Calculated properties

formula  symmetry  system  functional  remark  result
MoSi4C5  P3m1  -  DFT-HSE06  -  theoretical band gap 0.00 eV
CaMg2Au2  I4/mmm  -  vdW-DF2  -  formation energy -0.74 eV per atom
CaMgAu2Si  I-4m2  -  r2SCAN+SOC  -  density of states within about 0.2 eV of the Fermi level 0.491 states/eV per atom
dolomite-type SrMgC2O6  -  (0001) biaxial strain, ε = +2%  r2SCAN+D3(BJ)  -  energy relative to the unstrained cell 5.534 meV/atom; mean in-plane stress, positive in tension 3.879 GPa
infinite-layer CaCuO2  -  +0.75% [110] uniaxial strain  PET-MAD-S 1.6 (machine-learned potential)  -  volume 11.7 Å³ per atom
Mg2Ga3  R-3m  -  DFT-r2SCAN  -  lowest optical phonon at the zone centre (negative if imaginary) 67.84 cm⁻¹
CaLa2SiN  P4/mmm  -  DFT-r2SCAN  -  volume 24.1 Å³ per atom
Ca2HgNSb  P4/mmm  -  vdW-DF3-opt2  -  formation energy -0.71 eV per atom
CsRbTeSe  P3m1  -  WC  -  formation energy -0.89 eV per atom
Hg2STe  I-42d  -  DFT-r2SCAN  doubtful  formation energy -0.18 eV per atom
NbVW2  P4/mmm  -  DFT-PBEsol  -  elastic constant C13 184.0 GPa; elastic constant C33 401.1 GPa; elastic constant C44 59.04 GPa; Drude plasma energy (mean over directions) 7.853 eV; Drude plasma energy (in the basal plane) 7.949 eV; Drude plasma energy (along c) 7.658 eV
Ca2Cd3Se4Te  Cm  under uniaxial strain of +2.25% in the [100] direction, other dimensions fixed  CAM-B3LYP  -  theoretical smallest direct gap 4.365 eV